DFT results

Calculations on the reaction BH2OC(CH3)(CHC(CH3)(O))* → acac* + BH2* on Rh(100) (acac: acetylacetonate) with optB88-vdW//rev-vdW-DF2 (remark: not checked against measurements; a lower, chelated state may have been missed) yield a reaction energy E_rxn, non-interacting separate adsorbates of -0.23 eV.
Calculations on the formation of Ni(NO)* and cyclo[CCHCHCHCH]* from Ni(cyclo[CCHCHCHCH])(NO)* on the NiAl(100) surface terminated by Al atoms with optB88-vdW//rev-vdW-DF2 (remark: this method puts whole depositions too far uphill; an adsorbate's ring lies on the surface, and has nearly left its metal) yield a reaction energy E_rxn, non-interacting separate adsorbates of 0.26 eV.